Calculated properties

When a cobalt-for-indium substitution in InSiTe3 (P-31m) (site fraction 1/6) is calculated with r2SCAN0, the calculated largest gap near E_F is 1.923 eV and the calculated gap between the highest occupied and lowest unoccupied levels is 1.923 eV.
When AgFeO8S2 (C2/m) is calculated with HSE06 (remark: not the ground state), the calculated largest gap near E_F is 2.414 eV, the calculated gap between the highest occupied and lowest unoccupied levels is 2.414 eV and the maximum site-projected spin moment is 4.215 μ_B.
We ran PBEsol on a neutral Br vacancy (15-fold site) in Sr7H12Br2 (P-6) (63-atom cell) and found that its calculated largest gap near E_F is 2.038 eV and its calculated gap between the highest occupied and lowest unoccupied levels is 0.744 eV.
When Na2O6TeTi (R3) is calculated with HSE06, the calculated largest gap near E_F is 4.485 eV and the calculated gap between the highest occupied and lowest unoccupied levels is 4.485 eV.
We ran r²SCAN on a gold-for-copper substitution in BC4CuN4 (P-43m) (site fraction 1/4) and found that its calculated largest gap near E_F is 2.919 eV and its calculated gap between the highest occupied and lowest unoccupied levels is 2.919 eV.
When AgCl6Na (P-1) is calculated with DD-r2SCANH, the calculated largest gap near E_F is 2.574 eV and the calculated gap between the highest occupied and lowest unoccupied levels is 2.116 eV.
When a tin-for-carbon substitution (site 3 of 3) in 6H-CSi (site fraction 1/24) is calculated with HSE06 (remark: doubtful: the cell, or its vacuum, may be too small for this result), the calculated largest gap near E_F is 0.231 eV and the calculated gap between the highest occupied and lowest unoccupied levels is 0.000 eV. In experiments on undoped CSi (6H, P63mc), the band gap is 3.0 eV (300 K).
We ran r²SCAN on Co substituting for Fe in K2FeC4O4 (Fddd) (1 in 4) and found that its calculated largest gap near E_F is 2.478 eV and its calculated gap between the highest occupied and lowest unoccupied levels is 0.205 eV.
When a carbon-for-phosphorus substitution in AsBeGeP (Cc) (site fraction 1/8) is calculated with HSE06, the calculated largest gap near E_F is 1.272 eV and the calculated gap between the highest occupied and lowest unoccupied levels is 0.000 eV.
We ran HSE06 on neutral antisite lead on the cadmium sublattice in CdK2O4Pb (P2/m) (32 atoms/cell) (remark: doubtful) and found that its calculated largest gap near E_F is 1.178 eV.
When a neutral gallium vacancy (site 2 of 4) in Al2AsGa2Sb3 (Pm) (32 atoms/cell) is calculated with HSE06, the calculated largest gap near E_F is 0.608 eV and the calculated gap between the highest occupied and lowest unoccupied levels is 0.000 eV.
We ran r²SCAN on AcRb2Se4Y (P2/m) and found that its calculated largest gap near E_F is 2.551 eV and its calculated gap between the highest occupied and lowest unoccupied levels is 2.551 eV.
We ran DD-RSH-CAM on orthorhombic BaO3Ti and found that its calculated largest gap near E_F is 4.695 eV and its calculated gap between the highest occupied and lowest unoccupied levels is 4.695 eV. When BaO3Ti (phase not stated) is measured, the band gap is 3.41 eV (polycrystal, thermal gap extrapolated to 0 K from high-temperature redox enthalpies, high-temperature equilibrium conductivity).
When CdS2Zn (Pmm2) is calculated with HSE06, the calculated largest gap near E_F is 2.509 eV and the calculated gap between the highest occupied and lowest unoccupied levels is 2.509 eV.
We ran HSE06 on a neutral Sn vacancy in PbSn2SSe2 (I4/mmm) (30-atom cell) (remark: doubtful: the cells may differ in a second way, such as a distortion that only some of them made, so their differences needn't come from the stated change) and found that its calculated largest gap near E_F is 0.340 eV and its calculated gap between the highest occupied and lowest unoccupied levels is 0.000 eV.
When a zirconium-for-magnesium substitution in CMgN2 (R-3m) (site fraction 1/16) is calculated with SCAN, the calculated largest gap near E_F is 3.154 eV and the calculated gap between the highest occupied and lowest unoccupied levels is 0.694 eV.